{"compound": "aqueous [La(C5H7O2)(OH)(H2O)4]⁺", "system": "distorted pentagonal bipyramidal, singlet, ligand bound by 2 carbonyl O; ligand, in any protonation state: acetylacetonate", "method": "ωB97M-V/SMD//B3LYP-D4 with no outer waters", "Wiberg index for La bonding to the carbonyl O of the ligand": 0.36, "La–hydroxido Wiberg BO": 0.74, "min. La–O(aqua) Wiberg bond order (WBO)": 0.21, "greatest La–O_w Wiberg index among the water ligands": 0.24}